Relaxed structures from a DFT study of these cases:
- the reaction Zn(PMe3)* + PMe3(g) → Zn(PMe3)2* at a top Zn atom (originally bonded to 5 F) on ZnF2(110)
- the reaction Zn(PMe3)2* + 2 F* → Zn vacancy + ZnF2(PMe3)2(g) at a top Zn atom (originally bonded to 5 F) on ZnF2(110)
- the reaction Zn* + 2 F* → Zn vacancy + ZnF2(g) at a top Zn atom (originally bonded to 5 F) on ZnF2(110)
- the reaction Zn* + 2 F* + 2 PMe3(g) → Zn vacancy + ZnF2(PMe3)2(g) at a top Zn atom (originally bonded to 5 F) on ZnF2(110)
- the vacancy left by removing a top Zn atom (originally bonded to 5 F) and 2 F on ZnF2(110)
- the etch reaction ZnF2(s) + 2 PMe3(g) → ZnF2(PMe3)2(g) of bulk ZnF2 (P42/mnm)
- a top Zn atom (originally bonded to 5 F) carrying 1 PMe3 on ZnF2(110)
- a top Zn atom (originally bonded to 5 F) carrying 2 PMe3 on ZnF2(110)

They can include metastable forms and reference structures, such as a clean host or a free molecule. Learned potentials proposed many of the starting structures, and made any amorphous part.

A slab (C6F96H18P2Zn48), relaxed in r2SCAN+rVV10 with the first 40 atoms held:
170
Lattice="13.2354 0 0 6.6177 12.4841 0 0 0 30" pbc="T T F"
F 0.038 0 6
F 6.654 0 6
F 6.655 3.121 6
F 13.273 3.121 6
F 6.655 6.242 6
F 13.272 6.242 6
F 6.656 9.364 6
F 13.272 9.363 6
F 4.474 1.561 6.997
F 11.092 1.561 6.997
F 4.474 4.682 6.997
F 11.091 4.682 6.997
F 4.474 7.803 6.997
F 11.091 7.803 6.997
F 11.091 10.924 6.997
F 17.709 10.924 6.997
Zn 6.56 1.561 7.133
Zn 13.178 1.561 7.133
Zn 6.56 4.682 7.133
Zn 13.178 4.682 7.133
Zn 6.56 7.803 7.133
Zn 13.178 7.803 7.133
Zn 6.56 10.924 7.133
Zn 13.178 10.924 7.133
F 2.024 1.561 7.246
F 8.642 1.561 7.245
F 8.642 4.682 7.246
F 15.259 4.682 7.246
F 8.642 7.803 7.246
F 15.259 7.803 7.245
F 8.642 10.924 7.246
F 15.259 10.924 7.246
Zn 3.267 0 7.312
Zn 9.885 0 7.311
Zn 3.267 3.121 7.311
Zn 9.884 3.121 7.311
Zn 9.884 6.242 7.312
Zn 16.502 6.242 7.311
Zn 9.884 9.363 7.312
Zn 16.502 9.363 7.311
F 19.685 12.467 8.539
F 6.449 3.11 8.555
F 13.096 3.123 8.555
F 6.451 6.26 8.552
F 13.094 6.255 8.558
F 6.446 9.371 8.56
F 13.085 9.368 8.554
F 13.07 12.469 8.551
F 10.03 0.008 9.263
F 3.413 3.121 9.257
F 10.016 3.178 9.271
F 3.412 6.244 9.266
F 10.017 6.276 9.271
F 9.99 9.319 9.308
F 16.658 9.372 9.266
F 10.016 12.422 9.264
F 7.935 1.541 10.417
F 1.327 1.571 10.374
F 7.92 4.654 10.414
F 14.577 4.69 10.436
F 14.57 7.811 10.45
Zn 13.234 0.034 10.496
Zn 3.314 1.549 10.508
Zn 9.925 1.598 10.526
Zn 6.641 6.216 10.526
Zn 13.218 6.237 10.544
F 7.885 7.837 10.545
Zn 16.549 7.799 10.543
Zn 6.588 9.364 10.548
Zn 13.237 9.36 10.539
F 7.899 10.913 10.536
F 14.561 10.918 10.45
Zn 16.547 10.939 10.542
Zn 13.227 12.482 10.531
F 11.914 1.584 10.633
Zn 6.625 3.112 10.568
Zn 13.248 3.131 10.57
Zn 3.316 4.679 10.564
F 5.291 4.666 10.649
Zn 9.919 10.862 10.611
F 5.299 1.55 10.663
Zn 9.927 4.744 10.672
F 11.942 4.67 10.681
F 5.296 7.801 10.714
Zn 9.924 7.767 10.724
F 11.95 7.824 10.733
F 11.928 10.909 10.717
F 18.539 10.934 10.708
F 3.186 0.024 11.796
F 3.227 3.107 11.842
F 9.792 3.078 11.845
F 16.488 9.372 11.847
F 9.782 6.239 11.886
F 16.499 6.258 11.868
F 16.5 12.48 11.85
F 9.786 9.374 11.959
F 6.831 0.025 12.536
F 0.095 0.151 12.491
F 6.7 6.118 12.527
F 13.483 6.216 12.536
F 6.733 3.079 12.588
F 13.5 3.076 12.577
F 13.507 9.373 12.586
F 6.55 9.393 12.688
Zn 3.377 0.019 13.738
F 11.276 11.018 13.734
Zn 6.702 11.07 13.7
Zn 10.011 0 13.79
F 4.622 1.548 13.845
Zn 3.374 3.124 13.786
Zn 9.989 3.163 13.801
F 11.373 4.46 13.813
Zn 3.377 6.243 13.81
Zn 6.705 7.611 13.778
Zn 13.228 7.752 13.828
Zn 16.578 9.355 13.776
Zn 13.288 10.939 13.837
F 4.613 4.682 13.914
F 8.676 11.066 13.93
Zn 6.715 1.548 13.972
F 11.244 1.532 13.959
Zn 13.311 1.621 14.045
Zn 13.288 4.667 13.98
F 4.647 7.84 14.013
F 11.315 8.051 13.96
Zn 9.904 9.366 14.008
F 17.879 10.876 14.006
F 8.764 1.485 14.143
Zn 6.725 4.571 14.103
F 15.396 4.694 14.129
F 15.389 7.804 14.11
F 15.396 10.919 14.127
F 2.174 1.573 14.169
F 8.636 4.355 14.35
F 8.249 8.438 14.483
F 6.536 6.225 15.127
F 13.291 6.292 15.126
F 6.599 12.42 15.072
F 13.245 12.412 15.122
F 6.388 2.991 15.227
F 13.362 3.138 15.233
F 13.292 9.384 15.207
H 10.669 5.944 15.257
H 9.308 6.91 15.84
F 10.244 9.821 15.919
C 10.111 6.236 16.145
H 5.065 0.286 16.589
H 9.672 5.351 16.611
Zn 11.916 9.147 16.594
H 14.354 11.905 16.968
H 12.959 5.472 17.153
P 11.186 7.071 17.32
H 10.323 12.072 17.503
C 11.361 12.4 17.563
C 12.331 5.826 17.969
P 12.408 10.984 17.989
C 14.111 11.605 17.987
H 4.846 0.711 18.304
H 14.793 10.818 18.31
H 11.765 4.99 18.386
H 9.339 8.167 18.411
H 12.96 6.259 18.748
C 10.081 7.432 18.727
H 14.206 12.466 18.652
H 9.565 6.524 19.043
H 10.646 7.834 19.569
C 12.04 10.68 19.749
H 10.989 10.41 19.859
H 12.652 9.859 20.126
H 12.239 11.575 20.343

A slab (C6F96H18P2Zn48), relaxed in r2SCAN+rVV10 with the first 40 atoms held:
170
Lattice="13.2354 0 0 6.6177 12.4841 0 0 0 30" pbc="T T F"
F 0.038 0 6
F 6.654 0 6
F 6.655 3.121 6
F 13.273 3.121 6
F 6.655 6.242 6
F 13.272 6.242 6
F 6.656 9.364 6
F 13.272 9.363 6
F 4.474 1.561 6.997
F 11.092 1.561 6.997
F 4.474 4.682 6.997
F 11.091 4.682 6.997
F 4.474 7.803 6.997
F 11.091 7.803 6.997
F 11.091 10.924 6.997
F 17.709 10.924 6.997
Zn 6.56 1.561 7.133
Zn 13.178 1.561 7.133
Zn 6.56 4.682 7.133
Zn 13.178 4.682 7.133
Zn 6.56 7.803 7.133
Zn 13.178 7.803 7.133
Zn 6.56 10.924 7.133
Zn 13.178 10.924 7.133
F 2.024 1.561 7.246
F 8.642 1.561 7.245
F 8.642 4.682 7.246
F 15.259 4.682 7.246
F 8.642 7.803 7.246
F 15.259 7.803 7.245
F 8.642 10.924 7.246
F 15.259 10.924 7.246
Zn 3.267 0 7.312
Zn 9.885 0 7.311
Zn 3.267 3.121 7.311
Zn 9.884 3.121 7.311
Zn 9.884 6.242 7.312
Zn 16.502 6.242 7.311
Zn 9.884 9.363 7.312
Zn 16.502 9.363 7.311
F 19.684 12.467 8.539
F 6.449 3.11 8.555
F 13.095 3.123 8.555
F 6.451 6.26 8.553
F 13.093 6.255 8.557
F 6.446 9.371 8.56
F 13.085 9.368 8.554
F 13.071 12.469 8.551
F 10.031 0.008 9.263
F 3.414 3.121 9.257
F 10.017 3.178 9.271
F 3.413 6.245 9.265
F 10.017 6.276 9.271
F 9.991 9.319 9.308
F 16.658 9.372 9.266
F 10.016 12.421 9.264
F 7.935 1.541 10.417
F 1.328 1.572 10.374
F 7.92 4.654 10.415
F 14.578 4.69 10.436
F 14.571 7.81 10.449
F 14.562 10.918 10.449
Zn 13.235 0.034 10.496
Zn 3.314 1.549 10.508
Zn 9.925 1.598 10.526
Zn 6.641 6.216 10.526
Zn 13.219 6.236 10.543
F 7.885 7.837 10.546
Zn 16.549 7.8 10.543
Zn 6.589 9.364 10.548
Zn 13.238 9.36 10.538
F 7.899 10.913 10.535
Zn 16.548 10.938 10.542
Zn 13.228 12.482 10.531
F 11.915 1.583 10.634
Zn 6.626 3.112 10.568
Zn 13.248 3.131 10.57
Zn 3.317 4.679 10.563
Zn 9.92 10.861 10.612
F 5.299 1.549 10.664
F 5.292 4.667 10.65
Zn 9.927 4.744 10.672
F 11.942 4.67 10.681
F 5.297 7.802 10.715
Zn 9.924 7.767 10.725
F 11.951 7.824 10.733
F 11.929 10.909 10.716
F 18.539 10.934 10.71
F 3.184 0.025 11.796
F 3.227 3.107 11.841
F 9.792 3.078 11.844
F 16.488 9.372 11.847
F 9.782 6.238 11.886
F 16.5 6.258 11.868
F 16.499 12.479 11.85
F 9.784 9.374 11.959
F 6.834 0.025 12.536
F 0.098 0.15 12.491
F 6.701 6.12 12.527
F 13.484 6.215 12.535
F 6.733 3.078 12.588
F 13.501 3.076 12.576
F 13.509 9.373 12.584
F 6.554 9.393 12.689
Zn 3.379 0.02 13.737
F 11.277 11.018 13.721
Zn 6.705 11.07 13.701
F 4.623 1.55 13.842
Zn 3.374 3.125 13.785
Zn 9.99 3.161 13.8
F 11.374 4.459 13.812
Zn 3.38 6.243 13.809
Zn 6.71 7.612 13.779
Zn 13.227 7.751 13.824
Zn 16.579 9.354 13.776
Zn 13.287 10.938 13.835
Zn 16.63 12.482 13.79
F 4.615 4.683 13.914
F 8.679 11.068 13.935
Zn 6.715 1.547 13.973
F 11.245 1.531 13.957
Zn 13.313 1.621 14.045
Zn 13.289 4.666 13.978
F 4.65 7.841 14.014
F 11.314 8.049 13.957
Zn 9.909 9.37 14.011
F 17.88 10.875 14.004
F 8.765 1.482 14.146
Zn 6.726 4.57 14.103
F 15.397 4.695 14.128
F 15.391 7.803 14.109
F 15.397 10.918 14.13
F 2.175 1.573 14.168
F 8.637 4.353 14.347
F 8.252 8.443 14.489
F 6.542 6.226 15.127
F 13.29 6.292 15.124
F 6.598 12.42 15.071
F 13.238 12.41 15.122
F 6.389 2.99 15.227
F 13.364 3.138 15.232
H 10.658 5.938 15.248
F 13.295 9.379 15.202
H 9.301 6.907 15.834
F 10.266 9.831 15.92
C 10.101 6.229 16.137
H 9.659 5.345 16.601
Zn 11.924 9.13 16.594
H 5.132 0.269 16.668
H 14.411 11.822 16.905
H 12.945 5.449 17.144
P 11.18 7.058 17.313
H 10.419 12.079 17.638
C 11.468 12.377 17.652
C 14.212 11.506 17.93
C 12.32 5.806 17.96
P 12.496 10.928 18.006
H 14.888 10.694 18.199
H 5.01 0.674 18.398
H 11.749 4.973 18.377
H 9.341 8.164 18.407
H 14.365 12.348 18.607
H 12.952 6.235 18.739
C 10.078 7.423 18.721
H 9.557 6.518 19.037
H 10.647 7.82 19.563
C 12.205 10.601 19.775
H 11.153 10.358 19.932
H 12.81 9.756 20.106
H 12.458 11.478 20.375

A slab (C6F96H18P2Zn48), relaxed in r2SCAN+rVV10 with the first 40 atoms held:
170
Lattice="13.2354 0 0 6.6177 12.4841 0 0 0 30" pbc="T T F"
F 0.038 0 6
F 6.654 0 6
F 6.655 3.121 6
F 13.273 3.121 6
F 6.655 6.242 6
F 13.272 6.242 6
F 6.656 9.364 6
F 13.272 9.363 6
F 4.474 1.561 6.997
F 11.092 1.561 6.997
F 4.474 4.682 6.997
F 11.091 4.682 6.997
F 4.474 7.803 6.997
F 11.091 7.803 6.997
F 11.091 10.924 6.997
F 17.709 10.924 6.997
Zn 6.56 1.561 7.133
Zn 13.178 1.561 7.133
Zn 6.56 4.682 7.133
Zn 13.178 4.682 7.133
Zn 6.56 7.803 7.133
Zn 13.178 7.803 7.133
Zn 6.56 10.924 7.133
Zn 13.178 10.924 7.133
F 2.024 1.561 7.246
F 8.642 1.561 7.245
F 8.642 4.682 7.246
F 15.259 4.682 7.246
F 8.642 7.803 7.246
F 15.259 7.803 7.245
F 8.642 10.924 7.246
F 15.259 10.924 7.246
Zn 3.267 0 7.312
Zn 9.885 0 7.311
Zn 3.267 3.121 7.311
Zn 9.884 3.121 7.311
Zn 9.884 6.242 7.312
Zn 16.502 6.242 7.311
Zn 9.884 9.363 7.312
Zn 16.502 9.363 7.311
F 6.461 0.01 8.533
F 6.46 6.231 8.548
F 13.09 0.008 8.561
F 6.461 3.109 8.551
F 13.108 3.117 8.558
F 13.102 6.243 8.558
F 6.469 9.373 8.559
F 13.103 9.362 8.553
F 9.953 0.033 9.265
F 3.4 3.11 9.266
F 9.956 3.165 9.282
F 3.374 6.237 9.268
F 9.985 6.262 9.268
F 9.975 9.314 9.298
F 16.592 9.363 9.263
F 10.021 12.456 9.268
Zn 3.307 1.547 10.534
F 1.322 1.551 10.473
F 7.892 1.562 10.536
Zn 6.594 3.132 10.537
F 7.878 4.667 10.536
F 14.562 4.678 10.475
Zn 13.192 6.224 10.549
Zn 6.609 6.27 10.522
F 7.898 7.837 10.507
F 14.549 7.791 10.507
F 7.923 10.947 10.525
F 14.544 10.902 10.454
Zn 16.529 10.931 10.536
Zn 13.211 12.458 10.483
Zn 13.209 0.014 10.568
Zn 9.905 1.597 10.555
F 11.892 1.581 10.644
Zn 13.238 3.112 10.567
F 11.93 4.643 10.649
Zn 3.299 4.681 10.556
Zn 9.92 4.736 10.638
F 5.265 7.817 10.598
Zn 16.528 7.801 10.56
Zn 13.215 9.343 10.554
Zn 6.591 9.385 10.57
Zn 9.915 10.874 10.588
F 11.921 10.903 10.622
F 18.503 10.953 10.6
F 5.31 1.571 10.696
F 5.28 4.665 10.655
F 11.93 7.804 10.698
Zn 9.897 7.763 10.756
F 3.328 0.03 11.839
F 16.47 12.481 11.836
F 3.264 3.113 11.858
F 9.76 3.101 11.872
F 9.855 6.196 11.881
F 16.519 6.235 11.877
F 9.953 9.407 11.936
F 16.478 9.373 11.857
F 6.529 6.285 12.514
F 13.319 12.369 12.484
F 13.226 0.067 12.58
F 13.416 3.082 12.58
F 13.373 6.201 12.555
F 13.398 9.363 12.616
F 6.515 9.451 12.566
F 6.613 3.131 12.69
Zn 6.686 1.444 13.693
F 8.554 7.842 13.738
Zn 3.375 0.013 13.789
Zn 3.319 3.143 13.796
Zn 9.882 3.164 13.831
Zn 6.738 4.86 13.83
Zn 3.385 6.237 13.821
Zn 16.563 9.362 13.799
Zn 16.6 12.48 13.78
F 11.246 4.453 13.925
Zn 13.258 7.753 13.875
F 8.672 11.046 13.852
F 8.661 1.462 13.97
F 4.685 1.646 14.021
F 11.15 1.561 14.038
Zn 13.256 1.59 14.02
Zn 13.199 4.661 13.97
F 4.56 7.805 14.025
Zn 6.662 7.89 14.016
Zn 9.75 9.305 13.96
Zn 13.264 10.893 13.959
F 17.779 10.925 14.007
Zn 6.649 10.973 13.993
F 11.261 11.041 14.013
F 2.19 1.56 14.114
F 4.657 4.624 14.06
F 15.394 4.722 14.092
F 15.334 7.807 14.069
F 15.323 10.919 14.09
F 11.385 8.197 14.271
F 8.304 4.006 14.558
F 6.662 0.072 15.078
F 6.569 6.259 15.135
F 13.256 6.257 15.132
F 13.237 0.04 15.172
F 13.385 3.137 15.185
F 6.567 9.441 15.182
H 10.436 5.894 15.25
F 13.352 9.401 15.317
H 9.083 6.812 15.912
F 9.798 9.536 15.907
H 4.699 0.248 16.112
C 9.906 6.144 16.167
Zn 11.65 9.007 16.355
H 9.503 5.237 16.623
H 9.8 11.931 16.653
C 10.763 12.341 16.966
H 12.756 5.344 17.094
H 13.842 12.047 17.186
P 11.015 6.979 17.313
H 3.987 0.66 17.689
P 11.75 10.998 17.693
C 12.172 5.725 17.93
C 13.348 11.752 18.112
H 11.614 4.909 18.394
H 9.176 8.044 18.437
H 13.971 11.025 18.633
H 6.592 0.146 18.746
H 12.848 6.164 18.665
C 9.938 7.326 18.742
H 9.446 6.407 19.068
H 9.934 10.395 19.163
C 10.952 10.754 19.313
H 10.509 7.738 19.574
H 11.502 10.015 19.897
H 10.92 11.694 19.868

A slab (C6F96H18P2Zn48), relaxed in r2SCAN+rVV10 with the first 40 atoms held:
170
Lattice="13.2354 0 0 6.6177 12.4841 0 0 0 30" pbc="T T F"
F 0.038 0 6
F 6.654 0 6
F 6.655 3.121 6
F 13.273 3.121 6
F 6.655 6.242 6
F 13.272 6.242 6
F 6.656 9.364 6
F 13.272 9.363 6
F 4.474 1.561 6.997
F 11.092 1.561 6.997
F 4.474 4.682 6.997
F 11.091 4.682 6.997
F 4.474 7.803 6.997
F 11.091 7.803 6.997
F 11.091 10.924 6.997
F 17.709 10.924 6.997
Zn 6.56 1.561 7.133
Zn 13.178 1.561 7.133
Zn 6.56 4.682 7.133
Zn 13.178 4.682 7.133
Zn 6.56 7.803 7.133
Zn 13.178 7.803 7.133
Zn 6.56 10.924 7.133
Zn 13.178 10.924 7.133
F 2.024 1.561 7.246
F 8.642 1.561 7.245
F 8.642 4.682 7.246
F 15.259 4.682 7.246
F 8.642 7.803 7.246
F 15.259 7.803 7.245
F 8.642 10.924 7.246
F 15.259 10.924 7.246
Zn 3.267 0 7.312
Zn 9.885 0 7.311
Zn 3.267 3.121 7.311
Zn 9.884 3.121 7.311
Zn 9.884 6.242 7.312
Zn 16.502 6.242 7.311
Zn 9.884 9.363 7.312
Zn 16.502 9.363 7.311
F 6.459 6.263 8.547
F 13.087 9.363 8.542
F 13.083 12.473 8.549
F 19.71 12.464 8.544
F 6.457 3.114 8.551
F 13.103 3.124 8.56
F 13.099 6.256 8.554
F 6.461 9.373 8.563
F 10.027 0.012 9.26
F 3.379 3.111 9.26
F 9.99 3.182 9.267
F 3.389 6.242 9.264
F 9.984 6.285 9.272
F 9.97 9.319 9.324
F 16.638 9.372 9.264
F 9.963 12.41 9.275
F 1.312 1.586 10.434
F 14.563 10.936 10.427
Zn 6.606 0.001 10.542
Zn 13.236 0.029 10.506
Zn 3.295 1.531 10.522
F 7.932 1.553 10.456
Zn 9.923 1.598 10.521
F 7.901 4.649 10.461
F 14.557 4.692 10.477
Zn 6.623 6.222 10.509
Zn 13.203 6.235 10.545
F 14.56 7.792 10.48
Zn 16.54 7.8 10.54
Zn 13.233 9.372 10.505
Zn 16.544 10.946 10.542
F 5.274 1.532 10.611
F 11.916 1.57 10.603
Zn 6.591 3.104 10.56
Zn 13.217 3.136 10.587
Zn 3.298 4.669 10.56
F 5.271 4.669 10.605
F 7.882 7.839 10.585
Zn 6.588 9.369 10.556
F 7.904 10.906 10.585
F 11.926 4.686 10.655
Zn 9.903 4.755 10.666
F 5.287 7.822 10.684
Zn 9.921 7.782 10.744
F 11.95 7.822 10.72
Zn 9.919 10.847 10.655
F 11.916 10.919 10.675
F 18.537 10.933 10.696
F 3.208 0.011 11.84
F 3.222 3.104 11.849
F 9.933 3.084 11.829
F 16.486 9.378 11.837
F 9.889 0.002 11.851
F 9.835 6.246 11.89
F 16.514 6.253 11.86
F 9.854 9.361 12.032
F 0.083 0.154 12.501
F 6.582 6.156 12.493
F 13.465 9.419 12.499
F 6.759 0.016 12.551
F 6.569 3.024 12.563
F 13.349 3.143 12.616
F 13.401 6.191 12.581
F 6.564 9.417 12.713
Zn 13.311 7.815 13.723
Zn 6.724 11.097 13.734
Zn 3.369 0.015 13.79
Zn 9.997 0.028 13.797
Zn 3.277 3.131 13.798
Zn 9.966 3.188 13.786
F 8.564 4.459 13.838
Zn 3.414 6.254 13.798
Zn 6.715 7.632 13.763
Zn 16.603 9.39 13.764
F 11.236 10.986 13.833
F 4.558 4.648 13.935
Zn 13.265 10.96 13.889
F 4.566 1.576 13.971
Zn 6.672 1.556 14.015
F 11.227 1.557 13.997
Zn 6.649 4.581 14.003
F 15.407 7.805 14.032
F 4.646 7.876 14.019
F 17.895 10.908 14.004
F 8.75 1.538 14.084
F 2.108 1.565 14.089
Zn 13.273 1.653 14.057
Zn 13.223 4.73 14.076
F 15.344 4.757 14.116
F 11.348 7.879 14.119
Zn 9.971 9.334 14.136
F 15.413 10.94 14.111
F 8.689 11.04 14.068
F 11.294 4.473 14.237
F 8.308 8.361 14.454
F 13.337 9.36 15.032
F 6.437 6.221 15.069
F 13.262 12.446 15.148
F 19.821 12.458 15.089
F 6.529 3.063 15.224
F 13.254 6.431 15.218
F 13.44 3.167 15.258
H 9.159 5.635 15.408
F 10.476 9.354 16.05
Zn 11.784 7.887 16.238
H 15.283 9.253 16.361
H 11.63 4.163 16.503
C 8.982 5.875 16.455
H 8.387 6.787 16.482
H 8.426 5.062 16.926
H 13.245 11.137 16.949
H 15.355 7.636 17.08
P 10.552 6.18 17.266
C 15.127 8.684 17.276
C 11.373 4.578 17.477
P 13.375 8.858 17.735
C 13.11 10.643 17.911
H 10.719 3.887 18.013
H 12.3 4.706 18.039
H 15.776 9.063 18.069
H 12.083 10.817 18.234
H 13.8 11.068 18.643
H 9.6 7.63 18.949
C 10.073 6.647 18.964
H 9.364 5.919 19.363
H 13.54 7.194 19.5
C 13.36 8.27 19.465
H 10.945 6.683 19.614
H 12.389 8.476 19.914
H 14.131 8.775 20.05
